[r²SCAN] Ir₂MnAl in No. 123: plasma frequency = 2.69 eV, root-mean-square Fermi velocity = 3.32 ×10⁵ m/s, ρ_0λ product = 26.1 ×10⁻¹⁶ Ω m², smallest principal plasma frequency = 1.30 eV, maximum plasma frequency = 3.17 eV, figure of merit ρλ along the optimal transport axis = 19.8 ×10⁻¹⁶ Ω m²
[r2SCAN+rVV10] CaY6Se8 in Fm-3m: plasma frequency = 4.36 eV, root-mean-square Fermi velocity = 8.54 ×10⁵ m/s, ρ_0λ product = 23.0 ×10⁻¹⁶ Ω m²